Calculated properties

Formula, System, Method, Remark, Bader net atomic charge of the reacting O at the saddle point [e], Bader net atomic charge of the reacting H at the saddle point [e], Bader net atomic charge of the reacting Mn at the saddle point [e], Bader net atomic charge of the reacting N at the saddle point [e]
amorphous SiO2 with 4.1 OH per nm², "reaction O-H* + Mn(iPr-amd)2 → O-Mn(iPr-amd)* + HiPr-amd (Mn(iPr-amd)2 = bis(N,N'-diisopropylacetamidinato)manganese) at a full inhibitor layer of (dimethylamino)trimethylsilane (bound by SiMe3(NMe2) + H* → SiC3H9* + C2H7N; 2.8 per nm²), 1.45 nm² cell", r2SCAN+rVV10, one patch of a glass that a learned potential made; the slab has a lower form, -1.54, 0.57, 1.44, -1.24